When a substitutional niobium impurity at the aluminum site (Nb_Al) in α-Al2O3 (charge +1, spin 1/2, about C1 symmetry, nucleus: Al with 6 O at 1.84 to 1.99 Å, 3.54 Å from the atom with the most spin) is calculated with DD-PBE0 on HSE06 geometries, the quadrupole coupling eQVzz/h of ²⁷Al is -3.39 MHz and the net spin on the atom (in its Voronoi cell) is 0.005 electrons.
When a substitutional rhenium impurity at the aluminum site (Re_Al) in wurtzite AlN (space group P6_3mc) (charge -1, spin 5/2, about C3v symmetry, nucleus: Al with 4 N at 1.85 to 1.90 Å, 3.22 Å from the atom with the most spin, mean of 3 alike) is calculated with PBEsol on HSE06 geometries, the quadrupole coupling eQVzz/h of ²⁷Al is -2.32 MHz and the net spin on the atom (in its Voronoi cell) is 0.022 electrons.